| formula | symmetry | system | method | result |
|---|---|---|---|---|
| ordered GeS1.5Te0.5 | P3m1, trigonal | - | PBEsol | DOS within ~0.2 eV of E_F 0.357 states/eV per atom |
| YCoAl5 | P4/mmm | - | PBEsol | DOS within ~0.2 eV of E_F 0.272 states/eV per atom; modulus of rigidity (Hill average) 74.82 GPa; Young's modulus E in the Hill approximation 179.5 GPa; elastic constant C11 208.6 GPa; elastic constant C12 43.13 GPa; elastic constant C13 44.91 GPa |
| NdFe2Si2 | I4/mmm, tetragonal | - | PBEsol+SOC | DOS within ~0.2 eV of E_F 1.641 states/eV per atom; largest local magnetic moment (spin contribution) 2.866 μB; largest single-atom μ_orb (magnitude) 2.197 μB |
| Ti3MoGe2 | P4/mmm, tetragonal | - | LDA | DOS within ~0.2 eV of E_F 0.786 states/eV per atom |
| Hf3VC4 | Pm-3m, cubic | - | HSE06 | DOS within ~0.2 eV of E_F 0.179 states/eV per atom |
| ZnCu | P-6m2, hexagonal | - | LDA | DOS within ~0.2 eV of E_F 0.303 states/eV per atom; average Fermi velocity 10.38 10⁵ m/s |
| MoPt2Ni | P4/mmm, tetragonal | - | HSE06 | DOS within ~0.2 eV of E_F 0.693 states/eV per atom; average Fermi velocity 5.859 10⁵ m/s |
| WMoIrPt | Pmmm, orthorhombic | - | HSE06 | DOS within ~0.2 eV of E_F 0.406 states/eV per atom; average Fermi velocity 6.399 10⁵ m/s |
| TaNb2CN2 | Amm2, orthorhombic | - | HSE06 | DOS within ~0.2 eV of E_F 0.380 states/eV per atom |
| tetra-auricupride (AuCu) | - | uniaxial strain ε = +1% along [100] | HSE06 | DOS within ~0.2 eV of E_F 0.198 states/eV per atom; average Fermi velocity 12.81 10⁵ m/s; uniaxial normal stress (compression negative) 1.627 GPa |
| Ru6ZnSi | P4/mmm, tetragonal | - | PBEsol | DOS within ~0.2 eV of E_F 1.080 states/eV per atom; modulus of rigidity (Hill average) 103.8 GPa; Young's modulus E in the Hill approximation 277.8 GPa; elastic constant C11 385.7 GPa; elastic constant C12 250.2 GPa; elastic constant C13 224.1 GPa |
| Nb4CuGa | I422, tetragonal | - | MS2 | DOS within ~0.2 eV of E_F 0.797 states/eV per atom |
| NbMo4Si | Amm2, orthorhombic | uniaxial strain ∥ [001]: +2%, transverse dimensions constant | r2SCAN | DOS within ~0.2 eV of E_F 0.801 states/eV per atom; strain energy per atom 6.619 meV/atom; uniaxial normal stress (compression negative) 6.770 GPa |
| La2Ir2Ag | Immm, orthorhombic | fixed La2Ir2Cu cell | rev-vdW-DF2 | DOS within ~0.2 eV of E_F 0.664 states/eV per atom |
| Co2PtAl3 | P4/mmm, tetragonal | - | TPSS | DOS within ~0.2 eV of E_F 0.307 states/eV per atom |
| Ni3CuN | Pm-3m, cubic | - | PBEsol | DOS within ~0.2 eV of E_F 0.984 states/eV per atom |
| anti-CdI2-type Ti2O | P-3m1 | +4.5% shear strain between [11-20] and [1-100] | PBEsol | DOS within ~0.2 eV of E_F 0.360 states/eV per atom; average Fermi velocity 3.610 10⁵ m/s; strain energy per atom 9.808 meV/atom; shear component of the stress tensor 5.893 GPa |
| VNiIrPt | Pmmm | - | HSE06 | DOS within ~0.2 eV of E_F 0.286 states/eV per atom; electron spin polarization in an energy window around E_F 6.95 %; largest local magnetic moment (spin contribution) 1.148 μB |
| TiAuSi2 | P4/mmm, tetragonal | fixed TiAuAl2 cell | r2SCAN+SOC | DOS within ~0.2 eV of E_F 0.523 states/eV per atom; average Fermi velocity 4.657 10⁵ m/s |
| BaSbSi | P-6m2, hexagonal | fixed BaGeSi cell | rev-vdW-DF2 | DOS within ~0.2 eV of E_F 0.528 states/eV per atom |
| MoPt5 | Cmmm | on the lattice of FePt5 | PBEsol | DOS within ~0.2 eV of E_F 1.054 states/eV per atom |
| SnSi8C | R3m, rhombohedral | - | BEEF-vdW | DOS within ~0.2 eV of E_F 0.097 states/eV per atom |
| WB | I41/amd | on the lattice of VB | rSCAN | DOS within ~0.2 eV of E_F 0.232 states/eV per atom |
| WTi3C4 | P-6m2, hexagonal | - | AM05 | DOS within ~0.2 eV of E_F 0.916 states/eV per atom |